Computed values

When Ga$_{2}$AlN$_{3}$ [P6$_{3}$mc] is calculated with hybrid DFT (HSE06) (remark: doubtful: it includes the strain energy of another functional's geometry), the E$_{rel}$ (reference: P3m1 ordering, 17% unlike pairs) is 0.746 meV/atom.